Sc3Ir3Ge2B in P-62m; GGA-PBEsol; smallest principal value of the phonon-limited resistivity tensor at 300 K: 8.83 micro-ohm cm; resistivity anisotropy ρ_max/ρ_min: 18.10; ρph(77 K) from Ziman's resistivity formula: 3.99 micro-ohm cm; relative temperature coefficient of the electron-phonon resistivity, d(ln ρ)/dT, at 300 K: 0.367 % per K; electron mean free time in the Drude model at 300 K: 9.1 fs; plasma frequency (PBEsol): 4.74 eV
Os2Be2Al in P4/mbm; r²SCAN; net spin moment: 0.00 μB per atom
TmAuGe in P6_3mc; r²SCAN; average volume per atom: 20.1 Å3/atom
Ag4GeO4 in P42/n; HSE; calculated smallest direct gap: 1.97 eV